Computed values

orthorhombic V3WRu2 [Cmmm, #65] | r2SCAN | lattice constant a 4.262 Å | lattice constant b 12.78 Å | lattice constant c 6.031 Å | density 10.90 g/cm³ | mean distance to the nearest neighbour 2.603 Å | shortest distance between two atoms 2.594 Å
tetragonal ScPdNi2 [P4/mmm, #123], Au atom occupying a Pd lattice site (Au_Pd), 1 in 8 | PBEsol | lattice constant a 3.790 Å | lattice constant c 3.716 Å | mean distance from the doped site to its 12 nearest neighbours 2.681 Å | change in volume per atom 0.497 %